- C11b tungsten disilicide: DFT (PBE) a 3.228 Å, c-axis length 7.863 Å [experimental value: a = 3.212, c = 7.88 Å (tetragonal)]
- sodium molybdate [I4₁/amd, tetragonal], Nb replacing Mo, site fraction 1/4: r2SCAN meta-GGA a 6.417 Å, c-axis length 9.107 Å, ⟨dNN⟩ (dopant site, 4-fold coordination) 1.856 Å, atomic volume change ΔΩ/Ω0 1.062 %